Calculated properties

Ag2CdGeS2Te2 (space group Fmm2) / PET-OMat-S (machine-learned potential) / lowest optical phonon at the zone centre (negative if imaginary): 21.31 cm⁻¹
Nb5Pd (space group Cmmm), +1% biaxial strain in the (010) plane / r²SCAN / lowest optical phonon at the zone centre (negative if imaginary): 102.3 cm⁻¹
In7PAs6 (space group R3m, No. 160) / PET-OMat-S (machine-learned potential) / lowest optical phonon at the zone centre (negative if imaginary): 25.11 cm⁻¹ / mean lattice thermal conductivity at 300 K: 17.57 W/(m K) / lattice thermal conductivity across the c axis at 300 K: 17.47 W/(m K) / lattice thermal conductivity along the c axis at 300 K: 17.79 W/(m K) / mean lattice thermal conductivity at 300 K with a single isotope of each element: 17.60 W/(m K)
V2Pd8NiRu (space group C2/m, No. 12) / GGA-PBEsol / lowest optical phonon at the zone centre (negative if imaginary): -58.42 cm⁻¹
Zr6In2N (space group Fm-3m, No. 225) / GGA-PBEsol / lowest optical phonon at the zone centre (negative if imaginary): 76.02 cm⁻¹
Au2InAlS2Se2 (space group C2, No. 5) / GGA-PBEsol / lowest optical phonon at the zone centre (negative if imaginary): 18.78 cm⁻¹ / mean electronic relative permittivity: 8.551 / long-wavelength refractive index (mean over directions): 2.924
ordered Sc0.25Al0.75N (space group Amm2, No. 38), under biaxial strain of -1% in the (010) plane / r²SCAN / lowest optical phonon at the zone centre (negative if imaginary): 172.2 cm⁻¹ / mean lattice thermal conductivity at 300 K: 89.28 W/(m K) / mean lattice thermal conductivity at 300 K with a single isotope of each element: 89.35 W/(m K)
Sr2In3Sn (space group Cm, No. 8) / GGA-PBEsol / lowest optical phonon at the zone centre (negative if imaginary): 44.81 cm⁻¹ / electron-phonon coupling constant λ: 0.546 / electrons' mean free path at 300 K: 4.593 nm